crystal, symmetry, method, result
CaMg2In, "Pmmn, no. 59", r2SCAN, shear modulus μ 23.0 GPa; Young's modulus of elasticity 57.0 GPa; lateral contraction ratio ν 0.24; ρ_calc 3.19 g cm⁻³; hydrostatic bulk modulus 35.6 GPa; universal elastic anisotropy (AU) 1.3
La5RhSi2, Pnma, r2SCAN, NN La–Rh separation 2.73 Å; NN La–Si separation 3.15 Å
Rb4AgAuP2, "C2/m, no. 12", r²SCAN+rVV10, "a-axis hole mass mh,a 2.0 m0; hole effective mass along b 2.5 m0; c-axis hole mass mh,c 4.0 m0"
CaMnSb2, "P4/nmm, no. 129", r²SCAN+rVV10, magnetic moment 0.00 μ_B/atom
SrRuPdSn2, "P4/nmm, no. 129", r2SCAN, ε′(633 nm) -6.3; Im(ε) at 633 nm 15
RbCoF4, "P-1, no. 2", r²SCAN+U, Rb 4p orbital occupancy per atom 6.0; occupied Rb 4p band centre relative to the VBM -7.18 eV; Co 3d orbital occupancy per atom 6.6; occupied Co 3d band centre relative to the VBM -4.27 eV; F 2p orbital occupancy per atom 5.7; occupied F 2p band centre relative to the VBM -2.12 eV
Rb2GaAlTe4, "Fddd, no. 70", r²SCAN+rVV10, average Rb Bader charge 0.83 e; average Ga Bader charge 0.73 e; average Al Bader charge 2.01 e; average Te Bader charge -1.10 e
Ba5Bi2P, "C2/c, no. 15", r²SCAN+rVV10, DOS(EF) 0.082 per eV per atom
La6Zn2C, "P2_1/c, no. 14", r2SCAN, DOS(EF) 0.76 per eV per atom
VSn2, "Fddd, no. 70", r2SCAN, unscreened plasma energy of the conduction electrons 2.04 eV; solar absorptance at zero transmittance 44 %; visible light transmission (VLT) through a 10 nm film 16 %; average interband ε₂ between 800 and 2500 nm 36
LiSrHg2F8, "P-1, no. 2", r2SCAN, DOS(EF) 0.45 per eV per atom
CaMgGe2S6, "C2/c, no. 15", r2SCAN, atomic volume 22.7 Å³/atom
TbMn2, "Cmcm, no. 63", r2SCAN, enthalpy of formation -0.08 eV/atom
USCl3, "Imma, no. 74", r²SCAN+rVV10, NN U–Cl separation 2.49 Å; NN U–S separation 2.55 Å
K2BrCl, "R-3m, no. 166", r²SCAN+rVV10, electron effective mass 0.42 m0
LaCeBeN3, "P2_1/m, no. 11", HSE06, computed minimum direct energy gap 1.56 eV; computed band gap with SOC 1.44 eV